First-principles data

Compound & Symmetry & Case & Method & Remark & Isotropic ²⁹Si hyperfine coupling a [MHz] & Axial ²⁹Si hyperfine coupling b (A∥ = a + 2b) [MHz] \\
\hline
β-trisilicon tetranitride & P6$_3$/m, hexagonal & Si-site Cr (Cr$_{\mathrm{Si}}$), charge -2, spin 2, about Cs symmetry, nucleus: Si with 4 N at 1.66 to 1.75 Å, 3.11 Å from the atom with the most spin, mean of 2 alike & DD-PBE0 on HSE06 geometries & the isotropic part lacks core polarization & -8.40 & -0.63 \\
c-elemental silicon & - & vacancy-Te pair (Vac$_{\mathrm{Si}}$–Te$_{\mathrm{Si}}$), charge -1, spin 1/2, about Cs symmetry, nucleus: Si with 4 Si at 2.36 Å, 4.0 Å from the atom with the most spin, mean of 2 alike & PBEsol on HSE06 geometries & the isotropic part lacks core polarization & -11.1 & -1.72 \\
quartz (silicon(IV) oxide) & P3$_2$21, trigonal & H-Al pair (H$_{\mathrm{i}}$–Al$_{\mathrm{Si}}$), charge -1, spin 1/2, about C1 symmetry, nucleus: Si with 4 O at 1.57 to 1.63 Å, 3.52 Å from the atom with the most spin & hybrid DFT (HSE06) & this charge is never the stable one; the isotropic part lacks core polarization & -6.30 & -0.72 \\
sinoite (disilicon dinitride oxide) & - & Si-site Ge (Ge$_{\mathrm{Si}}$), charge -1, spin 1/2, about C1 symmetry, nucleus: Si with 1 O at 1.63 Å and 3 N at 1.69 to 1.74 Å, 3.1 Å from the atom with the most spin & PBEsol on HSE06 geometries & this charge is never the stable one; the isotropic part lacks core polarization & -10.5 & -1.24 \\
4H-SiC & P63mc & Ti on Si's site, 4H polytype, charge -1, spin 1/2, on the quasi-cubic site of Si, about C1 symmetry, nucleus: Si with 4 C at 1.84 to 1.90 Å, 3.18 Å from the atom with the most spin, the higher in isotropic coupling's size of 2 such & PBEsol on HSE06 geometries & not fully relaxed; sensitive to the k-mesh; rough, as it's sensitive to the k-mesh; the isotropic part lacks core polarization & -36.6 & -1.49 \\
zinc blende SiGe & - & vacancy-vacancy pair (Vac$_{\mathrm{Si}}$–Vac$_{\mathrm{Ge}}$), an ordered alloy, charge +1, spin 1/2, about Cs symmetry, nucleus: Si with 4 Ge at 2.40 to 2.41 Å, 3.92 Å from the atom with the most spin & r2SCAN on HSE06 geometries & the isotropic part lacks core polarization & -28.1 & -4.10 \\